Calculations on near-interface oxygen vacancy in a-SiO2/a-InGaZnO4 (a-SiO2 side, 0.1 Å from interface 2, local coordination 2 In + 1 Si) with HISS (remark: one site in one model; a metastable level in HSE06; the same calculation in HSE06 missed its lab check) yield a trap energy ET − EV for the +1/0 transition, with respect to the a-InGaZnO4 valence band of 2.04 eV.